HSE06 run on rock salt YN, (110) in-plane biaxial strain of -1.6% finished: volumetric mass density = 6.036 g/cc, mean nearest-neighbor separation = 2.400 angstrom, smallest first-neighbour distance of yttrium = 2.400 angstrom, longest center-to-vertex distance in the Y coordination polyhedron = 2.429 angstrom, strain perpendicular to the (110) plane = 0.811 %; vs experimental value: unstrained YN (Fm-3m): density 5.89 g/cm³ (X-ray density)
r2SCAN run on BaGe in P-1 finished: volumetric mass density = 5.585 g/cc, mean nearest-neighbor separation = 2.992 angstrom, a-axis length = 6.109 angstrom, b-axis lattice constant = 6.776 angstrom, c = 6.787 angstrom, average nearest-neighbor distance at the 2-coordinate Ge site = 2.639 angstrom
r2SCAN run on Cu6S5Se in C222 finished: volumetric mass density = 4.857 g/cc, mean nearest-neighbor separation = 2.244 angstrom, a-axis length = 5.248 angstrom, b-axis lattice constant = 15.38 angstrom, c = 5.256 angstrom, average nearest-neighbor distance at the 4-coordinate Cu site = 2.257 angstrom
PBEsol run on Sr4Li3Sn in Pmm2 finished: volumetric mass density = 2.825 g/cc, mean nearest-neighbor separation = 3.184 angstrom, a-axis length = 4.584 angstrom, b-axis lattice constant = 4.958 angstrom, c = 12.67 angstrom, average nearest-neighbor distance at the 2-coordinate Li site = 2.952 angstrom
r2SCAN run on Cr₁₁Si₅ in Pm3̄m, #221 (remark: doubtful) finished: volumetric mass density = 6.187 g/cc, mean nearest-neighbor separation = 2.485 angstrom, a-axis length = 5.761 angstrom, average nearest-neighbor distance at the 8-coordinate Cr site = 2.496 angstrom
r2SCAN run on Ga₂BiO₅ in C2/c, #15 finished: volumetric mass density = 7.458 g/cc, mean nearest-neighbor separation = 1.994 angstrom, a-axis length = 9.990 angstrom, b-axis lattice constant = 5.494 angstrom, c = 7.413 angstrom, β (conventional cell) = 110.3 deg
r2SCAN run on Sr₂SnTe₃ in P3̄m1, #164 finished: volumetric mass density = 5.172 g/cc, mean nearest-neighbor separation = 3.291 angstrom, a-axis length = 4.673 angstrom, c = 11.49 angstrom, average nearest-neighbor distance at the 6-coordinate Sr site = 3.339 angstrom
PBEsol run on Fe9Co2Pd in P4/mmm finished: volumetric mass density = 8.787 g/cc, mean nearest-neighbor separation = 2.441 angstrom, a-axis length = 4.004 angstrom, c = 8.568 angstrom, average nearest-neighbor distance at the 14-coordinate Pd site = 2.662 angstrom
r2SCAN+D3(BJ) run on NaCuBi₂O₂S₂ in P4̄m2, #115 finished: volumetric mass density = 7.421 g/cc, mean nearest-neighbor separation = 2.418 angstrom, a-axis length = 3.938 angstrom, c = 8.666 angstrom, average nearest-neighbor distance at the 8-coordinate Na site = 2.647 angstrom
r2SCAN run on CdSc4P4Se in R3m finished: volumetric mass density = 3.102 g/cc, mean nearest-neighbor separation = 2.556 angstrom, a-axis length = 4.221 angstrom, c = 51.55 angstrom, average nearest-neighbor distance at the 4-coordinate Sc site = 2.569 angstrom
HSE06 run on HfSn₃O₈ in P422, #89 finished: volumetric mass density = 8.320 g/cc, mean nearest-neighbor separation = 2.026 angstrom, a-axis length = 5.136 angstrom, c = 5.013 angstrom, average distance from the Sn site to its first coordination shell = 2.096 angstrom
r2SCAN run on AgFe₂SbTe₄ in C2, #5 finished: volumetric mass density = 5.549 g/cc, mean nearest-neighbor separation = 2.690 angstrom